Simulation summary

| Compound | Symmetry | System | Method | Result |
|---|---|---|---|---|
| L10 CoNi | - | double counting: fixed, bands: pbesol, kelvin: 600 | PBEsol+DMFT at 600 K with a fixed double counting, paramagnetic | energy gap from paramagnetic DMFT 0.0 eV; mass renormalisation factor within DMFT 2.31; Sommerfeld constant per formula unit calculated within DMFT 39.5 mJ/(mol K²); largest long-time local moment (z component, paramagnetic DMFT) 1.02 μB; max. local √⟨m_z²⟩ (DMFT) 1.68 μB |
| Ni3S4 | Fd-3m | u: 12.0, double counting: fixed, kelvin: 600 | PBEsol+DMFT at 600 K with U = 12 eV and a fixed double counting, paramagnetic | energy gap from paramagnetic DMFT 0.0 eV; mass renormalisation factor within DMFT 1.40; Sommerfeld constant per formula unit calculated within DMFT 15.8 mJ/(mol K²); largest long-time local moment (z component, paramagnetic DMFT) 0.10 μB; max. local √⟨m_z²⟩ (DMFT) 1.13 μB |
| orthorhombic Co<sub>13</sub>Ir<sub>4</sub>B<sub>2</sub> | Cmmm, #65 | double counting: fixed, bands: pbesol, kelvin: 600 | PBEsol+DMFT at 600 K with a fixed double counting, paramagnetic | energy gap from paramagnetic DMFT 0.0 eV; mass renormalisation factor within DMFT 3.40; Sommerfeld constant per formula unit calculated within DMFT 556.2 mJ/(mol K²); largest long-time local moment (z component, paramagnetic DMFT) 1.31 μB; max. local √⟨m_z²⟩ (DMFT) 1.80 μB |
| tetragonal Mn<sub>5</sub>B<sub>3</sub> | I4/mcm, #140 | double counting: fixed, bands: r2scan, kelvin: 600 | r2SCAN+DMFT at 600 K with a fixed double counting, paramagnetic | energy gap from paramagnetic DMFT 0.0 eV; largest long-time local moment (z component, paramagnetic DMFT) 0.90 μB; max. local √⟨m_z²⟩ (DMFT) 2.13 μB |
| tetragonal Fe<sub>4</sub>AlGeSi<sub>3</sub> | P4mm, #99 | double counting: fixed, bands: r2scan, kelvin: 600 | r2SCAN+DMFT at 600 K with a fixed double counting, paramagnetic | energy gap from paramagnetic DMFT 0.0 eV; mass renormalisation factor within DMFT 1.22; Sommerfeld constant per formula unit calculated within DMFT 4.1 mJ/(mol K²); largest long-time local moment (z component, paramagnetic DMFT) 0.09 μB; max. local √⟨m_z²⟩ (DMFT) 1.59 μB |
| trigonal ZrNbMn<sub>3</sub>Al | P-3m1, #164 | double counting: fixed, bands: r2scan, kelvin: 600 | r2SCAN+DMFT at 600 K with a fixed double counting, paramagnetic | energy gap from paramagnetic DMFT 0.0 eV; largest long-time local moment (z component, paramagnetic DMFT) 0.99 μB; max. local √⟨m_z²⟩ (DMFT) 2.28 μB |
| Fe6CoRh5 | Immm | double counting: fixed, bands: r2scan, kelvin: 600 | r2SCAN+DMFT at 600 K with a fixed double counting, paramagnetic | energy gap from paramagnetic DMFT 0.0 eV; largest long-time local moment (z component, paramagnetic DMFT) 2.73 μB; max. local √⟨m_z²⟩ (DMFT) 2.91 μB |
| Co3Pt | P-6m2 | double counting: fixed, bands: r2scan, kelvin: 600 | r2SCAN+DMFT at 600 K with a fixed double counting, paramagnetic | energy gap from paramagnetic DMFT 0.0 eV; largest long-time local moment (z component, paramagnetic DMFT) 0.90 μB; max. local √⟨m_z²⟩ (DMFT) 1.65 μB |
| trigonal Ti<sub>5</sub>Mn<sub>4</sub> | P-31m, #162 | double counting: fixed, bands: pbesol, kelvin: 600 | PBEsol+DMFT at 600 K with a fixed double counting, paramagnetic | energy gap from paramagnetic DMFT 0.0 eV; mass renormalisation factor within DMFT 1.60; Sommerfeld constant per formula unit calculated within DMFT 53.8 mJ/(mol K²); largest long-time local moment (z component, paramagnetic DMFT) 0.80 μB; max. local √⟨m_z²⟩ (DMFT) 2.20 μB |
| orthorhombic Ba<sub>2</sub>Ti<sub>3</sub>Sb<sub>4</sub> | Ibam, #72 | j: 0.0, double counting: fixed, bands: r2scan, kelvin: 600 | r2SCAN+DMFT at 600 K with J = 0 eV and a fixed double counting, paramagnetic | energy gap from paramagnetic DMFT 0.0 eV; mass renormalisation factor within DMFT 1.27; Sommerfeld constant per formula unit calculated within DMFT 26.5 mJ/(mol K²); largest long-time local moment (z component, paramagnetic DMFT) 0.21 μB; max. local √⟨m_z²⟩ (DMFT) 1.40 μB |
| LiSr6Ca4Cr6O26 | P-3 | double counting: following, bands: pbesol, kelvin: 600 | PBEsol+DMFT at 600 K, paramagnetic | energy gap from paramagnetic DMFT 0.0 eV; mass renormalisation factor within DMFT 1.85; Sommerfeld constant per formula unit calculated within DMFT 284.2 mJ/(mol K²); largest long-time local moment (z component, paramagnetic DMFT) 0.82 μB; max. local √⟨m_z²⟩ (DMFT) 1.75 μB |
| CrNb5O6 | P4/mmm | double counting: following, bands: r2scan, kelvin: 600 | r2SCAN+DMFT at 600 K, paramagnetic | energy gap from paramagnetic DMFT 0.0 eV; largest long-time local moment (z component, paramagnetic DMFT) 1.91 μB; max. local √⟨m_z²⟩ (DMFT) 2.41 μB |
| orthorhombic NiFe<sub>2</sub>Se<sub>3</sub> | Pmmn, #59 | u: 6.2, double counting: fixed, kelvin: 600 | PBEsol+DMFT at 600 K with U = 6.2 eV and a fixed double counting, paramagnetic | energy gap from paramagnetic DMFT 0.0 eV; mass renormalisation factor within DMFT 2.75; Sommerfeld constant per formula unit calculated within DMFT 45.6 mJ/(mol K²); largest long-time local moment (z component, paramagnetic DMFT) 1.70 μB; max. local √⟨m_z²⟩ (DMFT) 2.41 μB |
| tetragonal Ti<sub>5</sub>Mn<sub>4</sub>Ga | P4/mmm, #123 | double counting: fixed, bands: pbesol, kelvin: 600 | PBEsol+DMFT at 600 K with a fixed double counting, paramagnetic | energy gap from paramagnetic DMFT 0.0 eV; mass renormalisation factor within DMFT 1.34; Sommerfeld constant per formula unit calculated within DMFT 23.2 mJ/(mol K²); largest long-time local moment (z component, paramagnetic DMFT) 0.46 μB; max. local √⟨m_z²⟩ (DMFT) 1.95 μB |
| rhombohedral Ni<sub>2</sub>Cu<sub>3</sub> | R-3m, #166 | double counting: fixed, bands: pbesol, kelvin: 600 | PBEsol+DMFT at 600 K with a fixed double counting, paramagnetic | energy gap from paramagnetic DMFT 0.0 eV; mass renormalisation factor within DMFT 2.00; Sommerfeld constant per formula unit calculated within DMFT 23.5 mJ/(mol K²); largest long-time local moment (z component, paramagnetic DMFT) 0.30 μB; max. local √⟨m_z²⟩ (DMFT) 1.02 μB |
| monoclinic Nb<sub>2</sub>VSe<sub>8</sub>S | P2<sub>1</sub>/m, #11 | double counting: fixed, bands: pbesol, kelvin: 600 | PBEsol+DMFT at 600 K with a fixed double counting, paramagnetic | energy gap from paramagnetic DMFT 0.0 eV; mass renormalisation factor within DMFT 1.80; Sommerfeld constant per formula unit calculated within DMFT 17.1 mJ/(mol K²); largest long-time local moment (z component, paramagnetic DMFT) 0.94 μB; max. local √⟨m_z²⟩ (DMFT) 1.94 μB |